formula & system & method & remark & specific surface energy [J/m²] \\
\hline
tetragonal tungsten disilicide(001) surface & 15.6 Å film & PBE & doubtful: it includes the strain energy of another functional's geometry & 2.5 \\